Calculated properties

- As2B3GaN2 (space group P-6m2), cell parameters taken from AlB3N2As2: rev-vdW-DF2 density of states within about 0.2 eV of the Fermi level 0.277 states/eV per atom
- Ag2As2BaCa (space group P-3m1): DFT-HSE06 lattice constant a 4.558 Å, lattice constant c 8.334 Å, density 6.014 g/cm³, mean distance to the nearest neighbour 2.861 Å, shortest distance from As to its first shell of neighbours 2.637 Å, longest distance from As to its first shell of neighbours 2.637 Å
- naphthalene (space group P2_1/c), pressurized to 1 GPa: HSE06+D3 longest distance from H to its first shell of neighbours 1.084 Å, change in volume -7.278 %
- Cu5Rh7 (space group P3m1): PET-OMat-S (machine-learned potential) elastic constant C44 54.71 GPa, Poisson's ratio (Hill average) 0.326, longitudinal speed of sound in a polycrystal 5.221 km/s, transverse speed of sound in a polycrystal 2.651 km/s, elastic Debye temperature 372.9 K
- Sb6SeTe8 (space group P3m1): TASK calculated band gap 0.32 eV
- CuNaO3Zr (space group Cmcm): SevenNet-0 (machine-learned potential) volume 14.7 Å³/atom
- CsCuSe (space group P6_3/mmc): PET-MAD-S 1.6 (machine-learned potential) shear modulus (Hill average) 21.77 GPa, Young's modulus (Hill average) 53.91 GPa, elastic constant C11 78.63 GPa, elastic constant C12 26.40 GPa, elastic constant C13 13.01 GPa, elastic constant C33 55.30 GPa
- ClCsOTl2 (space group P4/mbm): DFT-HSE06 calculated band gap 0.00 eV
- gadolinium vanadate (space group P4/nbm): DFT-HSE06 largest spin moment on one atom 6.844 μB
- AlBiInP (space group P3m1): DFT-r2SCAN density of states within about 0.2 eV of the Fermi level 0.165 states/eV per atom, mean Fermi velocity 3.345 10⁵ m/s, shear modulus (Hill average) 21.15 GPa, Young's modulus (Hill average) 55.75 GPa, elastic constant C11 76.15 GPa, elastic constant C12 38.23 GPa
- Mn3Nb2V (space group I4/mmm): DFT-r2SCAN density of states within about 0.4 eV of the Fermi level 0.392 states/eV per atom
- C4Si (space group R3m), -2.4% uniaxial deformation along [0001]: PET-MAD-S 1.6+D3(BJ) (machine-learned potential) energy relative to the unstrained cell 12.91 meV/atom, uniaxial stress, positive in tension -23.33 GPa